First-principles data

Within RPBE on r2SCAN geometries, interstitial Sn in amorphous Cu50Ta50 (geometry-optimized from the largest cavities, site average) (remark: not checked against measurements; a learned potential made the glass) is found to have a solution energy with bulk tin as the reference state of 0.65 eV.